Li3Se4Ta (space group I-42m)
functional: LDA
elastic constant C33: 37.23 GPa
elastic constant C44: 7.59 GPa
Poisson's ratio (Hill average): 0.380
longitudinal speed of sound in a polycrystal: 2.924 km/s
transverse speed of sound in a polycrystal: 1.287 km/s
elastic Debye temperature: 150.9 K